Calculated properties

hexagonal La2O3 (P-3m1), Hf on La's site next to a vacancy of O, charge -2, spin 3/2, on the O site with 4 La at a mean 2.39 Å, about C3v symmetry, nucleus: O with 4 La at 2.35 to 2.42 Å, 2.39 Å from the atom with the most spin, mean of 6 alike | HSE06 hybrid DFT (remark: the ground state is unsure) | oxygen-17 hyperfine interaction tensor eigenvalue closest to zero: -0.21 MHz | ¹⁷O principal hyperfine coupling constant (middle by magnitude): 0.60 MHz | ¹⁷O principal hyperfine coupling constant (largest in magnitude): -1.92 MHz | core correction A$_{1c}$ to the ¹⁷O Fermi-contact hyperfine coupling: 0.63 MHz